At the PBE+D3(BJ) level, ZrSnSe4 in P2/m shows an average interlayer spacing of 5.969 angstrom.